DFT results

| crystal | space group | system | functional | remark | energy of formation [eV] |
|---|---|---|---|---|---|
| Sn3La5Br | No. 193 | neutral missing tin atom (v_{Sn}), 36-atom cell, from the pure elements | optPBE-vdW | doubtful: it includes the strain energy of another functional's geometry | 3.14 |
| AlTi8C4 | No. 87 | neutral missing titanium atom (v_{Ti}) (site 1 of 2), 26-atom cell, from the pure elements | HSE06 | doubtful: it includes the strain energy of another functional's geometry | 4.86 |
| Ti2Co4Al3 | P-3m1 | neutral Co vacancy (8-fold site), 36-atom cell, from the pure elements | r2SCAN+rVV10 | - | 1.43 |
| Ti3VC3 | Cmcm | neutral Ti interstitial, 28-atom cell, from the pure elements | PET-OMat-S (machine-learned potential) | - | 2.65 |
| MgAg2GeTe4 | I-42m | neutral Mg-on-Ag antisite, 32-atom cell, from the pure elements | PBEsol | - | -1.12 |
| CoAuO2 | No. 194 | neutral missing cobalt atom (v_{Co}), 32-atom cell, from the pure elements | PBEsol | doubtful | 3.16 |
| YCaSeS | No. 160 | neutral yttrium self-interstitial (Y_{i}), 28-atom cell, from the pure elements | vdW-DF2 | doubtful: it includes the strain energy of another functional's geometry | 6.40 |
| Zn3BeS2Se2 | No. 35 | neutral missing zinc atom (v_{Zn}) (site 2 of 2), 32-atom cell, from the pure elements | LDA | doubtful: it includes the strain energy of another functional's geometry | 3.76 |
| AlScN2 | No. 6 | neutral missing nitrogen atom (v_{N}) (site 1 of 8), 32-atom cell, from the pure elements | SevenNet-l3i5+D3(BJ) (machine-learned potential) | - | 5.09 |
| Sb2STe2 | - | neutral missing sulfur atom (v_{S}) (3-fold site) in a sheet, 40-atom cell, from the pure elements | LDA | doubtful: it includes the strain energy of another functional's geometry | 1.80 |
| Pb5S2SeTe2 | C2/m | neutral Te vacancy, 30-atom cell, from the pure elements | r2SCAN | doubtful | 1.96 |
| TaNb4TiC6 | No. 1 | neutral missing carbon atom (v_{C}) (next to 4 Nb and 2 Ti), 36-atom cell, from the pure elements | r2SCAN | - | 0.46 |
| AgY5Mg4 | No. 123 | neutral missing yttrium atom (v_{Y}) (site 2 of 3), 40-atom cell, from the pure elements | LDA | doubtful: it includes the strain energy of another functional's geometry | 1.71 |
| Ga4AlSb5 | I-4 | neutral Sb vacancy (next to 4 Ga), 30-atom cell, from the pure elements | SCAN | doubtful: it includes the strain energy of another functional's geometry | 3.24 |
| MgPb2SSe2 | P3m1 | neutral Pb-on-S antisite, 24-atom cell, from the pure elements | AM05 | doubtful: it includes the strain energy of another functional's geometry | 3.30 |
| ZnBa2N2 | No. 139 | neutral oxygen at an interstitial site (O_{i}), 25-atom cell, from the pure elements | r2SCAN | - | -1.59 |
| RhTe6Cl3 | No. 167 | neutral chlorine self-interstitial (Cl_{i}), 40-atom cell, from the pure elements | PET-MAD-S 1.6 (machine-learned potential) | doubtful: it includes the strain energy of another functional's geometry | -0.05 |
| Ga2Au8Mg | No. 2 | neutral missing gold atom (v_{Au}) (site 1 of 4), 33-atom cell, from the pure elements | PBEsol | - | 0.45 |
| Ba2GeBi5 | No. 107 | neutral germanium on the bismuth site (Ge_{Bi}) (5-fold site), 32-atom cell, from the pure elements | PBEsol | - | 0.49 |
| IrNbMg2 | No. 216 | neutral missing iridium atom (v_{Ir}), 64-atom cell, from the pure elements | r2SCAN+rVV10 | - | 5.76 |
| Cu8Y3Mg | No. 8 | neutral missing copper atom (v_{Cu}) (site 4 of 4), 36-atom cell, from the pure elements | r2SCAN | - | 1.25 |
| Be2Zn3SSe4 | Cm | neutral S interstitial, 30-atom cell, from the pure elements | r2SCAN+SOC | doubtful: it includes the strain energy of another functional's geometry | 1.48 |
| NbHfN2 | No. 57 | neutral missing hafnium atom (v_{Hf}), 32-atom cell, from the pure elements | r2SCAN | doubtful | 3.59 |
| Co3Pt | I4/mmm | neutral Co vacancy (site 3 of 3), 32-atom cell, Co-rich | r2SCAN | - | 1.42 |
| Cr3Ta4 | No. 191 | neutral missing chromium atom (v_{Cr}), 28-atom cell, Cr-rich | WC | doubtful: it includes the strain energy of another functional's geometry | 3.75 |
| CuI2O6 | No. 11 | neutral missing oxygen atom (v_{O}) (site 3 of 4), 36-atom cell, from the pure elements | rVV10 | - | 1.76 |
| CdCs3H5 | No. 140 | neutral missing cadmium atom (v_{Cd}), 36-atom cell, from the pure elements | revTPSS | doubtful: it includes the strain energy of another functional's geometry | 0.88 |
| Zr2TiMo3N6 | P312 | neutral Zr-on-Mo antisite (site 3 of 3), 36-atom cell, from the pure elements | r2SCAN | - | -1.09 |
| paraelectric SbSI | Pnma | neutral I vacancy, 24-atom cell, from the pure elements | vdW-DF3-opt1 | doubtful: it includes the strain energy of another functional's geometry | 2.29 |
| CuRa2PoO6 | No. 225 | neutral missing oxygen atom (v_{O}), 40-atom cell, from the pure elements | mBEEF | doubtful: it includes the strain energy of another functional's geometry | 0.29 |
| FeTi2O5 | P-1 | neutral Ti vacancy, 32-atom cell, from the pure elements | r2SCAN | doubtful: two programs disagree under PBEsol | 6.28 |
| Ti2NiAl | P4/mmm | neutral H interstitial, 32-atom cell, from the pure elements | BLYP | doubtful: it includes the strain energy of another functional's geometry | -0.03 |